## YFeGe3 (I4mm)
r2SCAN results
Js: 0.071 T
spin polarization ratio at the Fermi level: -25 %

## V5CrFe4 (P4/mmm)
r2SCAN results
Js: 0.25 T
spin polarization ratio at the Fermi level: 16 %

## V2Mn3Al (P4/mmm)
r2SCAN results
Js: 0.61 T
spin polarization ratio at the Fermi level: 29 %

## LuFe4Ge2 (P42/mnm)
r2SCAN results
Js: 1.11 T
spin polarization ratio at the Fermi level: -32 %

## Sr6Pt2In (Immm)
r2SCAN results
Js: 0.035 T
spin polarization ratio at the Fermi level: -36 %

## V(SO4)2 (vanadium disulfate) (C2/m)
r²SCAN+U+rVV10 results
Js: 0.085 T

## NpPuN3 (C2/m)
r2SCAN results
Js: 0.91 T
spin polarization ratio at the Fermi level: 100 %

## Cu3Ni3Se8 (R-3m)
r2SCAN results
Js: 0.076 T
spin polarization ratio at the Fermi level: 39 %

## Sr3Fe2SnO9 (P-3m1)
r²SCAN+U results
Js: 0.51 T
spin polarization ratio at the Fermi level: 73 %

## Pd12Pt3Zn (P4/mmm)
r2SCAN results
Js: 0.19 T
spin polarization ratio at the Fermi level: -32 %

## NaLi4Pa3Se8 (R-3m)
r2SCAN results
Js: 0.12 T
spin polarization ratio at the Fermi level: 100 %

## Ni3CuN (Pm-3m)
r2SCAN results
Js: 0.23 T
spin polarization ratio at the Fermi level: -43 %